First-principles data

At the r2SCAN+rVV10 level, tetragonal BaS3 (101) with a hexagonal CdS (10-10) overlayer, coincidence cell 2 shows a W_sep of 0.600 J m-2, a smallest cross-interface atomic separation of 2.64 Å and an interface dipole potential step ΔV of 1.25 eV.
According to HSE06 with spin–orbit coupling, InP/InxGa1−xP (x = 0.75) on InP(001) has a band offset CBM(In0.75Ga0.25P) − CBM(InP) of 0.0430 eV, a band offset VBM(InP) − VBM(In0.75Ga0.25P) of -0.0897 eV, a theoretical energy gap of InP of 1.38 eV and a theoretical energy gap of In0.75Ga0.25P of 1.34 eV.
At the r2SCAN meta-GGA level, CoSi2 on InAs(001) shows an areal energy density of the interface of 1.87 J m-2.
According to r2SCAN meta-GGA, tetragonal Be5Zn7AsP7 (space group P-4m2) has a formation energy from the elements of -0.25 eV atom⁻¹.
At the r2SCAN+rVV10 level, hexagonal BaAgSb (10-10) with a cubic NaBr (100) overlayer shows a W_sep of 0.277 J m-2, a smallest cross-interface atomic separation of 2.71 Å and an interface dipole potential step ΔV of -0.476 eV.
At the HSE06 with spin–orbit coupling level, In0.625Ga0.375As0.875P0.125/InxAl1−xAs (x = 0.5) on InP(001) shows a band offset CBM(In0.5Al0.5As) − CBM(In0.625Ga0.375As0.875P0.125) of 0.531 eV, a band offset VBM(In0.625Ga0.375As0.875P0.125) − VBM(In0.5Al0.5As) of 0.239 eV, a theoretical energy gap of In0.625Ga0.375As0.875P0.125 of 0.659 eV and a theoretical energy gap of In0.5Al0.5As of 1.43 eV.
At the r2SCAN+rVV10 with HSE06 band edges level, I4/m Ti5Se4(100) on P42/mnm MgSb2O6(101) (remark: this method failed a lab check: a barrier's change between two metals on one substrate) shows a Schottky barrier height for electrons of 0.762 eV and a Schottky barrier height for holes of 2.51 eV.
At the r2SCAN+rVV10 level, TiN(001) on LiTaO3(10−10) (lithium niobate structure) shows an interfacial distance of 1.80 Å.
According to r2SCAN+rVV10, rhombohedral Al2O3 (0001) with a hexagonal Ta4AlC3 (0001) overlayer (remark: this method failed a lab check: work of separation) has a W_sep of 1.41 J m-2.
According to r2SCAN+rVV10, triclinic HfZrO4 (110) [baddeleyite (110)] with a tetragonal MgF2 (101) overlayer has a W_sep of 1.27 J m-2, a smallest cross-interface atomic separation of 1.94 Å and an interface dipole potential step ΔV of 0.963 eV.
At the r2SCAN+rVV10 with HSE06 band edges level, a cubic ZnRh2O4 (110)/cubic ZrO2 (110) stack shows a band offset VBM(ZnRh2O4) − VBM(ZrO2) of 1.99 eV and a band offset CBM(ZnRh2O4) − CBM(ZrO2) of -0.0735 eV.
At the r2SCAN+rVV10 level, orthorhombic InS (010) with an InSe (0001) (P6_3/mmc) overlayer, coincidence cell 2 shows a W_sep of 0.218 J m-2, a smallest cross-interface atomic separation of 3.52 Å and an interface dipole potential step ΔV of -0.151 eV.